Sr3Cu2Cd2P4 in P-3m1 / r²SCAN / distance to the next valence band: 0.00 eV
PuICl in P3m1 / r2SCAN+rVV10 / band centre from the Fermi level (filled shells, Cl 3p): -5.95 eV
Rb4La3PaTe8 in R-3m / r2SCAN+rVV10 / states at the Fermi level: 0.34 per eV per atom
Ge2SiAs3 in C2/m / r2SCAN+rVV10 / mean Bader charge (Ge): 0.27 e / mean Bader charge (Si): 0.88 e / mean Bader charge (As): -0.47 e
MgPd3Sn2 in C2/m / r²SCAN / plasma frequency: 4.01 eV / rms Fermi velocity: 6.46 ×10⁵ m/s / resistivity times mean free path: 20.6 ×10⁻¹⁶ Ω m² / lowest plasma frequency: 3.25 eV / highest plasma frequency: 4.67 eV / resistivity times mean free path along best axis: 15.2 ×10⁻¹⁶ Ω m²
B1 YP / HSE06 / calculated band gap: 0.00 eV; vs experimental value: band gap = 1.0 eV
SrAs2 in Pnma / r2SCAN+rVV10 / states at the Fermi level per eV per atom of its element (Sr 4d): 0.059 / states at the Fermi level per eV per atom of its element (As 4s): 0.017 / states at the Fermi level per eV per atom of its element (As 4p): 0.11
HfZnIn2 in P4/mmm / r²SCAN / interband ε2 (3 eV): 18 / interband ε2 (5 eV): 13